Relaxed structures from a DFT study of Al on Ga's site at the As core of the 90° Shockley partial in GaAs (F-43m)

They can include metastable forms and reference structures, such as a clean host or a free molecule. Learned potentials proposed many of the starting structures, and made any amorphous part.

The defect in the dipole's cell (AlAs288Ga287, charge -3, net moment 1 μB), relaxed in r2SCAN:
576
Lattice="19.6274 -19.6999 0.0151 21.968 19.6999 -0.0305 0 0 16.0337" pbc="T T T"
As 20.424 -16.831 0.02
Ga 22.711 -15.998 0.019
As 15.651 -13.567 0.016
As 22.616 -13.54 0.014
Ga 17.971 -12.733 0.017
Ga 24.896 -12.676 0.005
As 10.973 -10.281 0.022
As 17.956 -10.268 0.014
As 24.872 -10.235 0.003
Ga 20.276 -9.444 0.01
As 20.318 -6.985 0.011
As 27.192 -6.99 -0.002
Ga 15.698 -6.151 0.005
Ga 22.636 -6.154 0.006
Ga 29.495 -6.199 0.007
Ga 8.6 -6.119 0.021
As 29.555 -3.769 0.008
As 36.234 -3.784 0.033
As 8.51 -3.66 0.023
As 15.829 -3.692 0.001
As 22.753 -3.698 0.008
Ga 3.819 -2.865 0.02
Ga 18.189 -2.876 0.006
Ga 25.073 -2.861 -0.001
As 18.524 -0.431 0.005
As 25.343 -0.411 0.001
As 38.191 -0.448 -0.004
Ga 35.82 0.284 0.047
Ga 1.128 0.41 0.032
Ga 20.846 0.416 -0.007
As 35.389 2.755 0.002
As 21.131 2.866 0.001
As 28.099 2.853 0.007
As 14.355 3.004 -0.006
Ga 30.513 3.613 0.046
Ga 23.465 3.7 0.003
Ga 37.691 3.663 -0.01
Ga 16.638 3.751 0.002
As 30.569 6.103 0.024
As 16.709 6.185 0.003
As 23.579 6.159 0.001
Ga 32.921 6.913 -0.001
Ga 19.004 6.991 -0.002
Ga 25.91 6.977 0.006
As 19.025 9.436 -0.002
As 25.946 9.439 0
Ga 14.432 10.222 0.015
Ga 21.323 10.264 -0.006
Ga 28.273 10.261 0.009
As 14.407 12.651 0.042
As 21.287 12.715 -0.01
As 28.25 12.726 -0.004
Ga 16.686 13.488 0.007
Ga 23.587 13.543 -0.01
As 23.488 15.996 -0.016
Ga 18.849 16.801 -0.006
Ga 31.839 -2.952 0.072
As 3.47 -0.414 0.087
Ga 7.916 0.402 0.063
As 32.196 -0.571 0.152
Ga 13.884 0.622 0.276
Ga 11.642 0.615 1.311
Ga 12.179 -6.058 1.947
As 12.243 -3.572 1.858
As 10.964 2.937 1.901
Ga 8.702 7.029 1.948
As 16.961 -16.837 2.015
Ga 19.259 -16 2.021
As 19.158 -13.542 2.018
As 26.045 -13.497 1.993
Ga 14.451 -12.769 2.023
Ga 21.462 -12.72 2.015
As 14.459 -10.279 2.014
As 21.433 -10.263 2.012
As 28.31 -10.241 1.988
Ga 30.622 -9.478 1.997
Ga 9.817 -9.403 2.029
Ga 16.791 -9.445 2.02
Ga 23.735 -9.43 2.011
As 30.619 -7.055 1.997
As 16.836 -6.974 2.025
As 23.767 -6.979 2.009
As 9.831 -6.905 2.019
Ga 19.173 -6.159 2.018
Ga 26.074 -6.163 2.001
As 5.036 -3.667 2.032
As 19.299 -3.699 2.026
As 26.166 -3.713 2
Ga 21.638 -2.863 2.014
Ga 28.473 -2.906 1.995
Ga 35.131 -2.863 2.027
Ga 14.684 -2.814 1.985
As 28.731 -0.458 1.956
As 34.647 -0.489 2.012
As 21.913 -0.412 2.024
Ga 17.495 0.406 2.038
Ga 24.247 0.432 2.005
Ga 39.308 0.407 1.982
As 4.236 2.875 2.008
As 17.71 2.863 2.007
As 24.604 2.876 2.013
Ga 34.142 3.515 2.009
Ga 20.014 3.694 2.01
Ga 26.979 3.683 2.023
Ga 6.488 3.761 1.967
Ga 13.206 3.828 1.972
As 34.091 6.039 1.999
As 20.126 6.149 2.003
As 13.266 6.246 2
As 27.071 6.152 2.014
Ga 29.428 6.941 2.037
Ga 15.573 6.99 2.006
Ga 22.435 6.984 2.005
As 15.584 9.422 2.013
As 22.474 9.442 2.001
As 29.458 9.432 2.014
Ga 17.875 10.242 2.005
Ga 24.788 10.273 2.003
As 17.843 12.68 2.004
As 24.767 12.734 1.998
Ga 20.124 13.525 1.996
Ga 27.084 13.572 2.003
As 20.027 15.972 1.989
Ga 22.299 16.813 1.987
As 21.999 19.269 1.994
Ga 32.897 -6.215 2.063
As 32.881 -3.79 2.111
Ga 7.354 -2.789 2.07
As 15.205 -0.402 2.066
Ga 31.1 0.283 2.149
Ga 4.663 0.427 2.075
As 31.694 2.727 2.054
As 7.046 -0.334 2.21
As 11.752 -0.36 3.639
Ga 11.193 -2.751 3.918
Ga 27.669 0.383 3.948
Ga 35.924 0.372 3.859
Ga 9.853 3.813 3.93
As 9.845 6.245 3.944
As 20.431 -16.826 4.028
Ga 22.72 -15.995 4.029
As 15.678 -13.547 4.022
As 22.614 -13.543 4.021
Ga 17.993 -12.722 4.022
Ga 24.904 -12.714 4.012
As 10.979 -10.275 4.028
As 17.97 -10.261 4.02
As 24.866 -10.268 4.011
Ga 27.163 -9.461 3.998
Ga 13.3 -9.4 4.009
Ga 20.287 -9.441 4.018
As 20.329 -6.984 4.017
As 27.166 -7.03 4.004
As 13.323 -6.907 3.989
Ga 29.477 -6.302 3.998
Ga 22.643 -6.15 4.013
Ga 15.678 -6.116 4.027
Ga 8.678 -6.005 4.03
As 29.479 -3.894 3.982
As 36.261 -3.76 4.006
As 22.764 -3.697 4.013
As 15.775 -3.648 4.038
As 8.706 -3.495 4.037
Ga 3.796 -2.873 4.025
Ga 18.157 -2.856 4.029
Ga 25.083 -2.869 4.005
As 3.465 -0.418 4.028
As 25.346 -0.418 4.005
As 38.26 -0.432 4
Ga 1.146 0.42 4.012
As 28.144 2.821 4.024
As 35.44 2.82 4.003
As 14.277 2.873 3.961
As 21.138 2.869 4.017
As 7.57 3.005 3.998
Ga 16.574 3.681 4.003
Ga 23.47 3.707 4.014
Ga 37.743 3.69 3.989
As 16.679 6.133 4.006
As 30.595 6.068 4.048
As 23.587 6.169 4.01
Ga 32.937 6.923 4.003
Ga 12.136 7.034 4.002
Ga 18.98 6.958 4.006
Ga 25.919 6.997 4.01
As 19.015 9.408 4.003
As 12.132 9.459 4.004
As 25.968 9.466 4.006
Ga 14.44 10.225 4.014
Ga 21.311 10.25 4.004
Ga 28.301 10.305 4.008
As 14.425 12.652 4.026
As 21.282 12.703 4
As 28.31 12.79 4.001
Ga 16.7 13.502 4.006
Ga 23.579 13.535 4
As 23.474 15.987 3.995
Ga 18.883 16.812 3.995
Ga 31.713 -3.024 4.129
As 18.495 -0.41 4.095
Ga 14.05 0.397 4.053
Ga 20.836 0.419 4.056
Ga 30.59 3.558 4.071
Ga 8.077 0.617 4.296
As 31.231 -0.623 4.57
Ga 10.312 0.608 5.335
As 28.95 -0.591 5.781
As 34.912 -0.461 5.889
As 10.937 2.933 5.912
As 16.966 -16.828 6.036
Ga 19.267 -15.998 6.038
As 19.161 -13.539 6.032
As 26.041 -13.495 6.031
Ga 14.502 -12.716 6.024
Ga 21.466 -12.72 6.029
As 21.434 -10.262 6.025
As 14.483 -10.243 6.012
As 28.312 -10.245 6.003
Ga 30.615 -9.457 6.026
Ga 9.818 -9.402 6.03
Ga 16.812 -9.43 6.023
Ga 23.736 -9.431 6.015
As 16.855 -6.968 6.017
As 23.767 -6.982 6.018
As 30.615 -7.031 6.027
As 9.83 -6.906 6.032
Ga 32.919 -6.267 6.049
Ga 19.189 -6.154 6.021
Ga 26.077 -6.178 6.012
Ga 12.176 -6.058 6.013
As 5.01 -3.694 6.022
As 19.32 -3.699 6.019
As 26.16 -3.732 6.013
As 12.229 -3.568 6.011
Ga 28.471 -2.985 5.975
Ga 21.659 -2.864 6.022
Ga 35.115 -2.925 5.99
Ga 7.314 -2.809 6.021
As 21.982 -0.417 6.035
Ga 24.31 0.432 6.026
Ga 39.35 0.423 5.996
As 4.228 2.881 6.025
As 17.683 2.861 6.017
As 24.617 2.882 6.015
Ga 13.226 3.725 5.974
Ga 20 3.686 6.013
Ga 26.984 3.691 6
Ga 34.251 3.663 6.02
Ga 6.491 3.764 6.027
As 20.117 6.144 6.012
As 34.152 6.136 6.01
As 13.252 6.174 5.993
As 27.075 6.158 6.012
Ga 8.706 7.018 5.967
Ga 15.554 6.965 6.006
Ga 22.428 6.979 6.009
Ga 29.427 6.961 6.022
As 15.578 9.402 6.011
As 22.469 9.436 6.008
As 29.457 9.445 6.012
Ga 17.873 10.225 6.004
Ga 24.783 10.264 6.007
As 17.851 12.665 5.996
As 24.757 12.721 6.004
Ga 20.13 13.525 6.005
Ga 27.071 13.553 5.999
As 20.038 15.976 5.999
Ga 22.312 16.822 6.005
As 22.055 19.285 6.013
As 32.893 -3.843 6.082
Ga 14.638 -2.784 6.065
As 6.761 -0.397 6.102
Ga 4.481 0.418 6.069
Ga 17.307 0.417 6.088
As 31.921 2.792 6.091
As 14.916 -0.332 6.208
Ga 32.64 0.394 6.279
As 10.203 -0.385 7.642
Ga 10.818 -2.774 7.919
Ga 27.939 0.409 7.936
Ga 35.95 0.36 7.908
Ga 9.867 3.783 7.932
As 20.429 -16.825 8.05
Ga 22.716 -15.993 8.043
As 15.673 -13.543 8.037
As 22.621 -13.534 8.035
Ga 17.991 -12.718 8.038
Ga 24.902 -12.669 8.024
As 10.981 -10.261 8.039
As 17.968 -10.254 8.033
As 24.881 -10.225 8.022
Ga 13.313 -9.425 8.021
Ga 20.288 -9.434 8.03
Ga 27.186 -9.417 8.007
As 20.331 -6.975 8.03
As 27.214 -6.972 8.018
As 13.356 -6.948 7.997
Ga 29.522 -6.174 8.031
Ga 8.6 -6.117 8.038
Ga 15.704 -6.144 8.025
Ga 22.651 -6.145 8.026
As 36.256 -3.798 7.981
As 8.509 -3.659 8.041
As 15.832 -3.686 8.02
As 22.782 -3.687 8.026
As 29.584 -3.725 8.022
Ga 3.825 -2.864 8.044
Ga 18.193 -2.871 8.027
Ga 25.112 -2.852 8.019
As 18.53 -0.426 8.027
As 25.52 -0.413 7.965
As 38.264 -0.44 7.995
Ga 20.855 0.418 8.018
As 35.439 2.806 8.026
As 7.625 2.886 8.007
As 21.132 2.869 8.018
As 28.189 2.86 7.979
As 14.351 3.004 8.011
Ga 30.606 3.61 8.047
Ga 23.466 3.705 8.012
Ga 37.744 3.69 8.021
Ga 16.633 3.754 8.019
As 30.6 6.104 8.017
As 9.837 6.217 7.967
As 16.706 6.188 8.016
As 23.577 6.162 8.014
Ga 32.941 6.942 8.015
Ga 12.134 7.001 7.995
Ga 19.001 6.992 8.015
Ga 25.909 6.979 8.012
As 12.13 9.431 8.006
As 19.026 9.434 8.013
As 25.946 9.441 8.013
Ga 14.439 10.201 8.017
Ga 21.323 10.264 8.013
Ga 28.273 10.266 8.014
As 14.424 12.626 8.032
As 21.291 12.715 8.012
As 28.249 12.731 8.009
Ga 16.703 13.467 7.993
Ga 23.591 13.544 8.011
As 23.493 15.997 8.011
Ga 18.872 16.796 7.998
Ga 31.913 -3.016 8.147
As 3.485 -0.412 8.121
Ga 1.151 0.419 8.08
Ga 7.914 0.403 8.083
Ga 13.879 0.622 8.295
As 32.476 -0.626 8.54
Ga 11.639 0.615 9.329
As 34.732 -0.629 9.765
As 12.242 -3.571 9.876
As 10.963 2.937 9.918
As 19.159 -13.54 10.043
As 26.044 -13.495 10.013
Ga 14.456 -12.765 10.042
Ga 21.465 -12.715 10.037
As 14.462 -10.274 10.033
As 21.44 -10.258 10.032
As 28.306 -10.239 10.01
Ga 30.611 -9.472 10.024
Ga 9.819 -9.399 10.048
Ga 16.794 -9.442 10.039
Ga 23.744 -9.42 10.03
As 16.841 -6.971 10.043
As 23.784 -6.968 10.029
As 30.607 -7.046 10.034
As 9.832 -6.902 10.038
Ga 19.18 -6.155 10.036
Ga 12.18 -6.055 9.967
Ga 26.094 -6.144 10.023
As 19.313 -3.694 10.041
As 26.207 -3.692 10.024
Ga 35.125 -3.044 9.994
Ga 21.656 -2.857 10.028
Ga 28.527 -2.887 10.041
Ga 14.684 -2.812 10.003
As 21.977 -0.409 10.017
As 28.859 -0.441 10.018
Ga 24.345 0.423 9.978
Ga 39.277 0.409 10.033
As 4.239 2.876 10.031
As 17.708 2.868 10.022
As 24.624 2.875 10.003
Ga 34.126 3.534 10.028
Ga 20.013 3.699 10.024
Ga 26.996 3.674 10.001
Ga 6.489 3.763 9.988
Ga 13.205 3.827 9.989
As 27.08 6.147 10.006
As 34.095 6.051 10.015
As 13.266 6.244 10.018
As 20.124 6.154 10.021
Ga 8.7 7.03 9.968
Ga 15.573 6.987 10.022
Ga 22.434 6.986 10.02
Ga 29.428 6.959 10.021
As 15.584 9.417 10.026
As 22.473 9.443 10.019
As 29.457 9.444 10.015
Ga 17.874 10.239 10.017
Ga 24.789 10.272 10.018
As 17.841 12.679 10.012
As 24.767 12.732 10.018
Ga 20.122 13.523 10.014
Ga 27.084 13.57 10.021
As 20.02 15.972 10.008
Ga 22.294 16.815 10.009
As 21.977 19.271 10.023
As 16.962 -16.835 10.055
Ga 19.264 -15.997 10.054
Ga 32.918 -6.328 10.073
As 32.897 -3.93 10.144
As 5.037 -3.669 10.055
Ga 7.354 -2.79 10.09
As 15.204 -0.4 10.081
Ga 4.668 0.428 10.106
Ga 17.492 0.41 10.053
As 31.683 2.787 10.098
As 7.05 -0.334 10.233
Ga 31.175 0.358 10.331
As 11.753 -0.36 11.656
Ga 11.194 -2.751 11.936
Ga 9.854 3.811 11.948
As 15.646 -13.583 12.044
As 22.618 -13.537 12.04
Ga 17.968 -12.743 12.044
Ga 24.909 -12.701 12.032
As 10.978 -10.279 12.047
As 17.96 -10.277 12.038
As 24.879 -10.25 12.031
Ga 13.297 -9.405 12.03
Ga 20.28 -9.448 12.036
Ga 27.176 -9.428 12.02
As 20.33 -6.988 12.033
As 27.198 -6.986 12.028
As 13.323 -6.91 12.006
Ga 29.504 -6.199 12.039
Ga 15.677 -6.118 12.044
Ga 22.647 -6.147 12.03
Ga 8.678 -6.007 12.049
As 29.565 -3.765 12.048
As 36.247 -3.786 12.033
As 22.779 -3.692 12.027
Ga 3.79 -2.876 12.045
Ga 18.16 -2.855 12.039
Ga 25.103 -2.857 12.026
As 3.451 -0.421 12.049
As 25.392 -0.407 12.01
As 38.085 -0.449 11.972
Ga 35.637 0.292 12.011
Ga 1.125 0.414 12.04
Ga 20.857 0.416 12.043
Ga 27.726 0.42 12.008
As 35.356 2.765 12.025
As 14.279 2.873 11.977
As 21.145 2.868 12.022
As 28.115 2.864 12.028
As 7.572 3.003 12.015
Ga 37.688 3.644 12.02
Ga 16.575 3.685 12.021
Ga 23.481 3.7 12.015
As 16.678 6.139 12.026
As 30.568 6.133 12.045
As 9.844 6.242 11.962
As 23.592 6.163 12.017
Ga 32.928 6.917 12.028
Ga 12.134 7.03 12.019
Ga 18.979 6.965 12.025
Ga 25.926 6.986 12.015
As 19.01 9.416 12.024
As 12.13 9.453 12.021
As 25.97 9.458 12.017
Ga 14.445 10.199 12.04
Ga 21.309 10.251 12.023
Ga 28.302 10.3 12.021
As 21.275 12.704 12.021
As 28.31 12.785 12.018
Ga 16.694 13.481 12.02
Ga 23.574 13.533 12.018
As 23.465 15.986 12.016
Ga 18.856 16.81 12.006
As 20.434 -16.827 12.052
Ga 22.723 -15.991 12.051
As 15.777 -3.649 12.053
As 8.707 -3.497 12.055
Ga 31.846 -2.942 12.132
As 18.509 -0.41 12.096
Ga 14.05 0.397 12.069
Ga 30.516 3.659 12.086
As 14.429 12.613 12.062
As 32.288 -0.573 12.245
Ga 8.082 0.616 12.316
Ga 10.316 0.608 13.353
As 10.94 2.933 13.929
As 16.937 -16.85 14.05
As 19.149 -13.552 14.048
As 26.041 -13.496 14.048
Ga 14.442 -12.778 14.044
Ga 21.456 -12.724 14.045
As 14.457 -10.287 14.028
As 21.432 -10.265 14.041
As 28.308 -10.248 14.019
Ga 16.789 -9.456 14.039
Ga 30.608 -9.459 14.036
Ga 9.817 -9.407 14.05
Ga 23.735 -9.425 14.031
As 16.843 -6.988 14.032
As 23.772 -6.973 14.035
As 30.607 -7.037 14.043
As 9.83 -6.91 14.05
Ga 19.178 -6.166 14.034
Ga 12.175 -6.06 14.03
Ga 26.081 -6.148 14.031
As 5.01 -3.7 14.038
As 19.312 -3.708 14.029
As 26.184 -3.699 14.036
As 12.231 -3.57 14.027
Ga 21.651 -2.87 14.028
Ga 28.496 -2.884 14.043
Ga 7.314 -2.811 14.037
As 21.965 -0.422 14.033
As 28.779 -0.442 14.022
Ga 24.285 0.432 14.016
Ga 39.227 0.387 13.995
As 4.232 2.879 14.041
As 17.689 2.862 14.031
As 24.602 2.88 14.029
Ga 13.23 3.724 13.991
Ga 20.008 3.683 14.024
Ga 26.962 3.699 14.033
Ga 6.493 3.763 14.043
As 34.084 6.03 14.029
As 20.121 6.143 14.026
As 13.255 6.172 14.008
As 27.066 6.164 14.031
Ga 8.704 7.016 13.982
Ga 15.555 6.966 14.032
Ga 22.435 6.973 14.023
As 15.576 9.404 14.046
As 22.47 9.431 14.023
As 29.452 9.452 14.034
Ga 17.867 10.236 14.029
Ga 24.786 10.256 14.022
As 17.834 12.678 14.032
As 24.756 12.715 14.018
Ga 20.114 13.53 14.023
Ga 27.071 13.546 14.016
As 20.012 15.981 14.018
Ga 22.288 16.823 14.018
As 21.977 19.281 14.012
Ga 19.245 -16.012 14.05
Ga 32.909 -6.278 14.074
As 32.899 -3.879 14.11
Ga 35.132 -2.956 14.051
Ga 14.64 -2.784 14.079
As 34.716 -0.573 14.074
As 6.762 -0.4 14.117
Ga 4.482 0.415 14.081
Ga 17.317 0.416 14.095
As 31.655 2.747 14.078
Ga 34.093 3.502 14.051
Ga 29.414 6.972 14.051
As 14.923 -0.332 14.221
Al 31.143 0.28 14.168
As 10.206 -0.386 15.658
Ga 10.819 -2.775 15.935
Ga 9.869 3.782 15.948
Ga 13.303 -9.439 16.035
Ga 27.174 -9.429 16.022
As 13.351 -6.958 16.011
Ga 27.673 0.412 15.996
As 7.628 2.885 16.022
As 9.838 6.216 15.981
Ga 12.136 6.999 16.008
As 12.132 9.427 16.013
